| Formula | Symmetry | System | Method | Number of surviving C vacancies | Number of surviving Si vacancies | Final N_int + N_off-site + N_antisite | Number of same-species replacements | Final displacement of the primary knock-on atom [angstrom] |
|---|---|---|---|---|---|---|---|---|
| SiC | P63mc | recoiling Si atom, 4H polytype, on one of the polytype's inequivalent sites, bonded to 4 C, 192-atom cell at 0 K, kicked along [0.71 0.07 -0.78 1], 22° from pointing at a bonded neighbour, on a line that passes 0.7 Å from the C atom 1.8 Å ahead, one trajectory after a recoil of 67.5 eV | r2SCAN molecular dynamics | 1 | 1 | 4 | 2 | 4.2 |